DFT results

[GGA-PBE] BaGe [Cmcm, orthorhombic], ε_[100] = -2%, uniaxial: longest center-to-vertex distance in the Ge coordination polyhedron = 2.687 Å, average lateral strain = 0.644 %
[GGA-PBEsol] CoCuGeSi [Pmc2_1, orthorhombic], ε_[010] = -1.2%, uniaxial: longest center-to-vertex distance in the Ge coordination polyhedron = 2.731 Å, average lateral strain = 0.367 %